HSE06 at r2SCAN's lattice predicts that Pt on Si's site next to interstitial H in diamond cubic Si [Fd-3m] (charge -1, C1 but nearly Cs symmetry, local vibrational mode: the highest of 3, mainly a stretch of Pt-H) (remark: the ground state's spin is unsure) has a harmonic mode frequency ω (64-site supercell, Brillouin zone sampled at one point) of 2011 cm⁻¹.